Relaxed structures from a DFT study of the gas-phase ligand exchange VOCl3 + AlH(CH3)2 → VH(O)Cl2 + Al(CH3)2Cl

They can include metastable forms and fragments. Learned potentials proposed many of the starting structures.

The products' complex (1 Al, 2 C, 3 Cl, 7 H, 1 O and 1 V atoms, singlet), relaxed in ωB97X-D3(BJ):
15
pbc="F F F"
V -1.669 1.518 -0.044
Cl -3.098 2.353 -1.402
Cl -1.162 -0.097 1.636
Cl -1.26 3.105 1.356
O -0.456 0.926 -0.933
Al 0.479 -0.423 0.024
C 0.155 -2.132 -0.832
H -0.908 -2.258 -1.097
H 0.435 -2.97 -0.172
H 0.744 -2.237 -1.759
C 2.129 0.327 0.707
H 1.965 1.329 1.136
H 2.562 -0.306 1.5
H 2.891 0.423 -0.085
H -2.808 0.442 -0.037

An intermediate (1 Al, 2 C, 3 Cl, 7 H, 1 O and 1 V atoms, singlet), relaxed in ωB97X-D3(BJ):
15
pbc="F F F"
V -1.401 -0.492 1.775
Cl -0.841 -2.491 2.355
Cl -1.884 0.423 3.682
Cl -0.568 1.647 1.094
O -2.667 -0.621 0.929
Al 0.388 0.332 -0.453
C 2.309 0.249 -0.193
H 2.579 0.186 0.873
H 2.799 1.146 -0.608
H 2.747 -0.625 -0.704
C -0.65 0.292 -2.088
H -0.415 -0.599 -2.694
H -0.438 1.175 -2.715
H -1.732 0.281 -1.88
H -0.225 -0.903 0.628

The reactants' complex (1 Al, 2 C, 3 Cl, 7 H, 1 O and 1 V atoms, singlet), relaxed in ωB97X-D3(BJ):
15
pbc="F F F"
V -0.658 1.472 1.397
Cl -1.262 -0.032 2.838
Cl 1.172 2.619 1.2
Cl -1.85 3.081 2.234
O -1.173 1.041 -0.065
Al 0.073 -0.348 -0.454
C 1.43 0.255 -1.696
H 1.229 -0.111 -2.718
H 2.425 -0.125 -1.407
H 1.496 1.353 -1.731
C -0.734 -2.094 -0.238
H -0.98 -2.546 -1.214
H -0.043 -2.786 0.274
H -1.656 -2.047 0.362
H 0.53 0.27 1.218

The reactants' complex (1 Al, 2 C, 3 Cl, 7 H, 1 O and 1 V atoms, singlet), relaxed in ωB97X-D3(BJ):
15
pbc="F F F"
V 1.31 1.582 0.598
Cl 0.779 1.382 2.689
Cl 3.174 2.64 0.937
Cl 0.568 2.916 -0.942
O 1.561 0.123 -0.034
Al -0.238 -0.485 -0.191
C -0.851 -0.391 -2.024
H -1.922 -0.128 -2.069
H -0.737 -1.364 -2.531
H -0.301 0.364 -2.606
C -0.674 -1.76 1.198
H -1.733 -1.675 1.493
H -0.52 -2.795 0.848
H -0.064 -1.611 2.103
H -0.349 1.203 0.531
